DFT results

Crystal  Space group  Functional  Remark  ΔE_mix vs. Fm-3m SrO and Fm-3m SrS [meV per atom]
Sr2SO  P4/mmm  GGA-PBEsol  doubtful: the cell and its end members may not have kept one structure  238.3